formula, symmetry, case, functional, remark, rigid ΔW_sep per Cr atom (doped minus pure crystal) [eV], σ_max of the rigid traction–separation curve (estimated at the r²SCAN peak position) [GPa], "peak traction change Δσ_max/σ_max,0 relative to the pure crystal (estimated at the r²SCAN peak opening) [%]"
tetragonal molybdenum disilicide, "I4/mmm, No. 139", "brittle cleavage along a (001) sheet of Cr solutes occupying Mo lattice sites, C11b structure, Cr sheet of 2.44 nm⁻² or 1 per 4 primitive surface cells, uncharged cell, fracture plane between atomic layers spaced 1.33 Å, Si outermost on each face", r2SCAN+rVV10 on r2SCAN geometries, not checked against measurements, -0.12, 35.9, -1.3